DFT results

InGaZnO4 in a low-density amorphous state at 5.53 g/cm³, In atom (with a share of the trapped electrons; neighbours O at 2.13, 2.19, 2.20 and 2.31 Å; nearest metal Zn at 2.52 Å; 3.7 Å from the defect) at an O vacancy holding one H (charge -1; as H on metal; the missing O was bonded to 1 In, 2 Ga and 1 Zn; nearest metals Ga at 1.8 Å, In at 2.5 Å, Ga at 2.5 Å, Zn at 2.7 Å and Zn at 2.9 Å) / DFT-r2SCAN (remark: a learned potential made the glass; it may ionize in a larger cell; metals trap two of the electrons, and in HSE06 such forms are almost never as stable as charge +1; includes a lasting rearrangement of the glass) / increase in s-electron count within the atomic sphere relative to the same atom without the defect: 0.20